Computed values

crystal, system, method, remark, result
the gas-phase ligand exchange SiH(CH3)3 + AlH3 → SiH2(CH3)2 + AlH2(CH3), -, r²SCAN-D4//ωB97X-D3(BJ), not checked against measurements, enthalpy of the singlet transition state relative to the separated reactants at 298 K 62.2 kJ mol⁻¹
gas-phase reaction Co(EtCp)2 + H2 → Co(EtCp)H + EtCpH, -, ωB97M-V//PBE0-D3(BJ), not checked against measurements; a ground state's spin is unsure; the products need a change of spin; oxidative addition wasn't searched, "single-step enthalpy barrier at 298 K from separated reactants 157.1 kJ mol⁻¹; Gibbs free energy of activation at 298 K and 1 bar (one step, relative to separated reactants) 188 kJ mol⁻¹; Gibbs free energy of activation at 500 K and 1 bar (one step, relative to separated reactants) 212 kJ mol⁻¹; Gibbs free energy of activation at 700 K and 1 bar (one step, relative to separated reactants) 237 kJ mol⁻¹"
gas-phase reaction AlH2(vinyl) → AlH + C2H4, -, ωB97M-V, not checked against measurements, "single-step enthalpy barrier at 298 K 278.8 kJ mol⁻¹; ΔG^‡ for one step at 298 K, 1 bar 280 kJ mol⁻¹; ΔG^‡ for one step at 500 K, 1 bar 280 kJ mol⁻¹; ΔG^‡ for one step at 700 K, 1 bar 281 kJ mol⁻¹; entropy of activation at 298 K and 1 bar (one step) -2 J/(mol K)"
the gas-phase ligand exchange SiH3N(CH3)2 + BCl3 → SiH2ClN(CH3)2 + BHCl2, -, CCSD(T)//ωB97X-D3(BJ), not checked against measurements, enthalpy of the singlet transition state relative to the separated reactants at 298 K 46.1 kJ mol⁻¹
ligand redistribution MoCl₄(g) + SiH₂Cl₂(g) → MoHCl₃(g) + SiHCl₃(g), -, PW6B95-D3(BJ)//ωB97X-D3(BJ) (ωB97X-V for some structures), not checked against measurements, ΔH‡(298 K) relative to separated reactants on the triplet surface 74.6 kJ mol⁻¹
gas-phase CH₃CH₂I oxidative addition at the rhodium center of [Rh(acac)(CO)] affording [Rh(C₂H₅)(acac)I(CO)], acac: acetylacetonate, r²SCAN-D4//ωB97X-D3(BJ), the same calculation in ωB97M-V missed its lab check on activation energies; backside and radical paths weren't searched, enthalpy of the singlet transition state relative to the separated reactants at 298 K -58.2 kJ mol⁻¹
the gas-phase reaction V(NEt2)4 → VH(NEt2)3 + EtN=CHMe, -, PBE0-D3(BJ), not checked against measurements, single-step enthalpy barrier at 298 K 206.1 kJ mol⁻¹; entropy of activation at 298 K and 1 bar (one step) -17 J/(mol K)
gas-phase reaction HCl + SiH(NH2)3 → H2 + SiCl(NH2)3, second reactant: a molecular model of a hydride on nitride; surface modeled: silicon nitride, PW6B95-D3(BJ)//ωB97X-D3(BJ), not checked against measurements, enthalpy of the singlet transition state relative to the separated reactants at 298 K 79.6 kJ mol⁻¹
the gas-phase protolysis Pt(acac)2 + N2H4 → Pt(NH2NH)(acac) + Hacac, "Hacac: acetylacetone (enol), acac: acetylacetonate", ωB97M-V//ωB97X-D3(BJ), this method missed its lab check on activation energies, enthalpy of the singlet transition state relative to the separated reactants at 298 K 72.5 kJ mol⁻¹
addition reaction MoO₂I₂ + Si₂H₆ → MoO(SiH₃O)(SiH₃)I₂ in the gas phase, -, r²SCAN-D4//ωB97X-D3(BJ), not checked against measurements, enthalpy of the singlet transition state relative to the separated reactants at 298 K 133.0 kJ mol⁻¹
gas-phase reaction SiMe3Cl + H2O → SiMe3(OH) + HCl, -, PBE0-D3(BJ), not checked against measurements; the barrier from the reactants' complex may be much higher, "single-step enthalpy barrier at 298 K from separated reactants 100.5 kJ mol⁻¹; entropic term ΔS‡ of the one-step barrier at 298 K and 1 bar, measured from separated reactants -146 J/(mol K)"
gas-phase reaction cyclo[C(CH3)(SiCl3)CHCHCHCH] → cyclo[C(CH2)CHCHCHCH] + SiHCl3, -, optB88-vdW//PBE0-D3(BJ), the same calculation in ωB97M-V missed its lab check on main-group barriers, single-step activation enthalpy at 298 K 300.3 kJ mol⁻¹